With r2SCAN, we obtain for SnGeSi (space group P-3m1) a unit-cell parameter a of 4.160 Å, a unit-cell parameter c of 10.25 Å, a D_calc of 4.743 g cm⁻³, an average nearest-neighbor distance of 2.463 Å, a minimum first-shell distance around Si of 2.399 Å and a maximum first-shell Si–neighbour separation r_max of 2.498 Å.